Calculated properties

With PBE+D3(BJ), we obtain for ScVAs3I3 (space group Pm) (+2.4% biaxial strain in the (001) plane) a magnetic moment per atom of 0.27 μB per atom.

Measurements on unstrained RuSrO3 (orthorhombic perovskite, Pnma) find a saturation moment per atom of 0.28 μB. With GGA-PBEsol, we obtain for tetragonal RuSrO3 (space group #140) (+1.5% biaxial strain in the (110) plane) a magnetic moment per atom of 0.33 μB per atom.

With WC, we obtain for CrFeSiGe (space group #4) a magnetic moment per atom of 0.30 μB per atom.

Calculations on V6Zn2NiO18 (space group #2) with PBE+U yield a magnetic moment per atom of 0.07 μB per atom.

With r²SCAN, we obtain for Li2MnN2 (space group P-3m1) (+1.5% uniaxial strain along [1-100], other dimensions held) a magnetic moment per atom of 0.60 μB per atom.

With GGA-PBEsol, we obtain for MnCdTe2 (space group #8) a magnetic moment per atom of 0.00 μB per atom.

Calculations on MnTiBa2O6 (space group #225) with PBE+U (remark: not the ground state) yield a magnetic moment per atom of 0.30 μB per atom.

Calculations on SmPd2Ga2 (space group I4/mmm) with LDA yield a magnetic moment per atom of 1.19 μB per atom.